Calculated properties

With r2SCAN + T-matrix, we obtain for O_C in diamond (C) (charge +2) (remark: not checked against measurements) a lowest resonant phonon-scattering frequency, sharp or broad, from the scattering phase shifts of 8.3 THz. Calculations on F_C in 4H-CSi [#186] (4H polytype, hexagonal (h) C site, charge +1, F relaxed off the site) with PBEsol (partly with r2SCAN force constants) + T-matrix (remark: not checked against measurements; the defect's scattering is probably a little low; a charged defect's resonance can depend on the cell's size; from a small supercell, whose images affect the defect strongly; rough, as an atom is too loosely held to be harmonic) yield a lowest resonant phonon-scattering frequency, sharp or broad, from the scattering phase shifts of 3.4 THz.